Simulation summary

Hf4C3N, (110) film, around 11 Å thick, {100} surface in the parent cubic setting by hybrid DFT (HSE06) → density of electronic states g(E) within roughly 0.2 eV on either side of the Fermi level 0.122 states/eV per atom
Cu4As (110) (space group I4/m, no. 87), 12.3 Å thick layer by BEEF-vdW → vacuum work function 4.27 eV
CaZnGe (10-10) (space group P-62m, no. 189), 11.9 Å thick layer by hybrid DFT (HSE06) → density of electronic states g(E) within roughly 0.2 eV on either side of the Fermi level 0.156 states/eV per atom
Mo2VSe5Te (space group Cm), sheet, 1 layer by HSE06+D3(BJ) → theoretical electronic band gap 0.68 eV
Sr2FeAs2O6 (space group C2/m), neutral O vacancy (3-fold site), 33-atom cell, from the pure elements by DFT-PBEsol → formation energy E_f 3.39 eV
PdP2S6 (space group C2, no. 5), sheet, 1-layer by HSE06+BSE → binding energy Eb of the lowest-energy direct exciton 0.643 eV, excitation energy of the lowest-lying bright excitonic state 1.179 eV
Sn3Ge8Si (space group Cm), C substituting for Ge (site 8 of 8), 1 in 24 by DFT-PBEsol → theoretical HOMO-LUMO gap 0.000 eV
V5Ni (010) (space group Cmmm, no. 65), 12.0 Å thick layer by MEAM (force field) → surface energy γ 2.24 J m⁻²
BaPtIn3 (100) (space group P4/nmm, no. 129), 7.2 Å thick layer by vdW-DF3-opt1 → density of electronic states g(E) within roughly 0.2 eV on either side of the Fermi level 0.718 states/eV per atom
Hf2Ti2S5Se3 (space group Pm, no. 6) by HSE06+D3(BJ) → theoretical widest gap in the density of states around EF 0.474 eV, theoretical HOMO-LUMO gap 0.474 eV
Cu4C4N4Se3S (space group R3m, no. 160) by PET-OMat-S (machine-learned potential) → formation energy per atom 0.18 eV per atom
Ca2RuAgO6 (space group R3, no. 146) by DFT (r2SCAN) → maximum spin magnetic moment on a single atom 1.238 μB
ScIrSn (space group P-62m, no. 189) by vdW-DF-cx (remark: doubtful: it includes the strain energy of another functional's geometry) → formation energy per atom -0.80 eV per atom
SrNi2Ga2 (100) (space group I4/mmm, no. 139), 12.4 Å thick layer by DFT (r2SCAN) → surface energy γ 1.10 J m⁻²
ordered Hf0.5Ti0.5Ni (11-20) (space group R-3m, no. 166), 6.2 Å thick layer by DFT-PBEsol → theoretical electronic band gap 0.00 eV
MnVSe3 (space group Pm, no. 6), neutral Se vacancy defect (Va(Se)) (next to 3 V), supercell of 30 atoms by r2SCAN+rVV10 → mean outward relaxation of the nearest neighbours around the defect 0.332 Å, maximum host-atom displacement Δr_max 0.379 Å
SnPbCd2Br4I4 (space group P-1) by SevenNet-l3i5 (machine-learned potential) (remark: doubtful: it includes the strain energy of another functional's geometry) → E_mix (ref. PbCdBr2I2 and SnCdBr2I2, both C2/m) 0.129 meV per atom
RuRh2 (space group P-3m1, no. 164), neutral Ru vacancy defect (Vac(Ru)), supercell of 27 atoms by MS2 → density of electronic states g(E) within roughly 0.4 eV on either side of the Fermi level 1.109 states/eV per atom
Sc4Pd2NiZn (11-20) (space group R-3m, no. 166), 6.9 Å thick layer by DFT-PBEsol → density of electronic states g(E) within roughly 0.2 eV on either side of the Fermi level 0.798 states/eV per atom
Mg4La2PtAg (space group Amm2), (010) surface, 11.0 Å film by hybrid DFT (HSE06) → density of electronic states g(E) within roughly 0.2 eV on either side of the Fermi level 0.565 states/eV per atom
Ca4AuSnN2 (space group Amm2, no. 38) by MACE-MPA-0 (machine-learned potential) → volume 21.1 Å3/atom
Ag6Al (space group I4/mmm, no. 139) by EAM (force field) → Voigt–Reuss–Hill shear modulus 30.19 GPa, E_Hill 82.29 GPa, elastic constant C11 151.1 GPa, elastic constant C12 60.35 GPa, elastic constant C13 88.56 GPa, elastic constant C33 122.3 GPa
cadmium selenide (CdSe) (space group Pmmn, no. 59), (100) facet, 4.3 Å thick layer by DFT (LDA) → conduction band minimum below the vacuum level 4.28 eV [experiment: CdSe (hexagonal, P63mc): electron affinity 4.95 eV]
Ti2Ta5 (100) (space group I4/mmm, no. 139), 8.2 Å thick layer by DFT-PBEsol → density of electronic states g(E) within roughly 0.2 eV on either side of the Fermi level 1.222 states/eV per atom